Crystal & Symmetry & Functional & Result \\
\hline
Chevrel phase Mo$_{6}$CaS$_{8}$ & - & r2SCAN+rVV10 & formation energy -1.04 eV/atom \\
La$_{2}$Ba$_{2}$Se$_{5}$ & Cmce & r2SCAN+rVV10 & calculated band gap 1.73 eV \\